{"formula": "ThBC", "sg": "Cmcm", "xc": "DFT-PBE", "formation energy [eV/atom]": -0.43}
{"formula": "UScB4", "sg": "P6/mmm", "xc": "DFT-r2SCAN", "formation energy [eV/atom]": -0.75}